With r2SCAN, we obtain for Tb2MgNi2 [P4/mbm] a formation energy of -0.3 eV/atom.
With PBE, we obtain for the (010) surface of Ba2Pt2Cd [Immm] a work function of 2.9 eV.
With r2SCAN, we obtain for HfO2: polar orthorhombic HfO2 with 1 F, 1 Si and 1 H added, and 1 Hf removed, in charge state +2, structure 1f2b7e an energy from the start of -0.96 eV.
With r2SCAN, we obtain for Ti₃Ge₃Sb₂S [P4/nmm] a net magnetic moment of 0.0 μB/atom.
With PBEsol, we obtain for Si: the Si(001) surface with 1 N, 3 P and 2 H added, and 3 Si removed, structure 3996a7 an energy from the start of 0.11 eV.
Calculations on the (114) surface of Au3Cd [I4/mmm] with PBE yield a work function of 4.8 eV.
Calculations on RbKSiF₆ [F4̄3m] with r2SCAN+U, at the ground state's structure yield an estimated depth of Eu²⁺'s 5d level below the conduction band of 0.96 eV.
Calculations on thenardite-type Cd₂SiO₄ with r2SCAN yield a density of 6.01 g/cm³, an energy above competing phases of -13 meV/atom and a cohesive energy of 4.67 eV/atom.